Simulation summary

| Compound | Case | Method | Remark | Mean initial-state 1s binding energy of the 15 Zn atoms bound to 4 O minus that of all Zn atoms [eV] | Mean initial-state 1s binding energy of the 9 Zn atoms bound to 5 O minus that of all Zn atoms [eV] |
|---|---|---|---|---|---|
| a-InGaZnO4 (cooling rate 3 K/ps) | 24 Zn atoms, melt-quench model no. 5, without defects | r2SCAN | not checked against measurements; a learned potential made the glass | 0.07 | -0.11 |